When monoclinic Sn₃Se₃S₂Te (#8) (same cell size and shape as W₃Se₃S₂Te) is calculated with LDA, the density of states within about 0.2 eV of the Fermi level is 0.362 states/eV per atom.

When trigonal Mg₃Hg₃S₂Te₄ (#156) is calculated with HSE06 (remark: doubtful: it includes the strain energy of another functional's geometry), the energy of formation is -0.7 eV per atom.

When tetragonal MgSc₂CSn (#123) is calculated with PBEsol, the bulk modulus is 98 GPa.

We ran r²SCANh on monoclinic RhSnTe (#14) (under biaxial strain of +3% in the (010) plane) and found that its calculated smallest direct gap is 0.849 eV.